Computed values

Crystal; Case; Method; 2S+1 (ground state)
gaseous MoCpMe(CO)3⁻; rearranged, anion of: tricarbonyl(cyclopentadienyl)(methyl)molybdenum; ωB97M-V//ωB97X-D3(BJ); 2
gaseous TiCl2(OH)⁺; cation of: dichloro(hydroxo)titanium; ωB97M-V//ωB97X-D3(BJ); 1
gaseous CoFCl⁻; anion of: chlorofluorocobalt; ωB97M-V//ωB97X-D3(BJ); 3
gaseous IrH(chd)⁺; cation of: (1,3-cyclohexadiene)hydridoiridium; ωB97M-V//ωB97X-D3(BJ); 2